Simulation summary

When the reaction SiH3CH3(g) → SiH3* + CH3* (dissociative adsorption) at two top atoms that face each other across a trough (bare Si and bare Si) on hydrogen-passivated silicon (110) surface outside the reaction site (surface supercell of 1.25 nm²) is calculated with rev-vdW-DF2//r2SCAN+rVV10 (remark: r2SCAN+rVV10 missed its lab check on barriers), the surface reaction barrier from the adsorbed reactant, E$_{act}$ is 0.50 eV, the transition-state energy relative to the separated reactants is 0.25 eV, the reverse activation barrier E$_a$(rev) is 2.46 eV and the overall kinetic barrier (largest cumulative energy climb between any state and a later one) is 0.50 eV.